Simulation summary

Within r2SCAN+rVV10, C2H6N2S in P-1 is found to have a single-crystal elastic constant C11 of 26.6 GPa, a single-crystal elastic constant C12 of 9.5 GPa, a single-crystal elastic constant C13 of 7.3 GPa, a single-crystal elastic constant C22 of 20.8 GPa, a single-crystal elastic constant C23 of 11.8 GPa and a single-crystal elastic constant C33 of 13.6 GPa.

Within r2SCAN+U, rhombohedral VNbAc2O6 in R-3, #148 is found to have a mean atomic volume of 13.5 Å³ per atom.

Within DFT-r2SCAN, Ca2TiRh4As3 in P-4m2 is found to have a ρλ figure of merit along the worst transport axis of 39.2 ×10⁻¹⁶ Ω m².

Within r2SCAN+rVV10, monoclinic InSbSe4 in P2/m, #10 is found to have a size of the Sb NMR quadrupolar coupling CQ of 43.9 MHz and a highest Sb NQR frequency of 13.2 MHz.